First-principles data

compound & symmetry & case & functional & result \\
\hline
Nb$_{4}$AsP$_{3}$ & No. 25 & - & r2SCAN & density of states within about 0.2 eV of the Fermi energy 0.120 states/eV per atom \\
Mg$_{2}$ScSn & No. 123 & - & LAK & density of states within about 0.2 eV of the Fermi energy 0.336 states/eV per atom; ⟨v$_{F}$⟩ 7.194 10⁵ m/s \\
Zr3TaC2N2 & R-3m & +3% biaxial strain in the (0001) plane, other dimensions held & PBEsol & density of states within about 0.2 eV of the Fermi energy 0.318 states/eV per atom; strain-induced change in total energy 40.34 meV atom⁻¹; half-trace of the in-plane stress tensor (compression negative) 17.16 GPa \\
cubic perovskite BaMoO3 & Pm-3m & -0.5% uniaxial strain along [001] & PBEsol & density of states within about 0.2 eV of the Fermi energy 0.365 states/eV per atom; strain-induced change in total energy 0.170 meV atom⁻¹; σ (uniaxial, tension positive) -1.065 GPa \\